[r2SCAN with HSE06 band edges] ScGeSbO6 in P42nm, Ge on Sc's site, in the growth that favours it most (remark: further charges may be stable): defect formation energy at the valence band maximum (q = +1) = -2.47 eV